Calculated properties

Task: estimate the BSE on r2SCAN result for SrBi2O6 in P-31m.
Answer: linear dichroism at the O 1s absorption edge 1.63 Mb and E_CBM − E_peak for the first O K-edge XANES peak (BSE) 0.6 eV

Task: estimate the r2SCANh result for hexagonal InErO₃ (remark: 4f levels left out).
Answer: calculated band gap Eg 3.35 eV

Q: What does HSE06 give for GaSiO3 in C2/c?
A: The calculated direct band gap is 4.27 eV.

Task: estimate the HSE06 result for Na₅SbO₅ in C2/m, no. 12.
Answer: calculated band gap Eg 3.50 eV